First-principles data

Task: estimate the DFT-r2SCAN result for Pd impurity at the fcc Cu Σ9[1-10](111)/(-1-15) asymmetric tilt grain boundary (solute coverage of one atom per 1.00 nm²) (remark: not checked against measurements).
Answer: free-surface segregation energy from a substitutional site in bulk Cu (negative if bound) (solute left where the cleavage finds it) -0.20 eV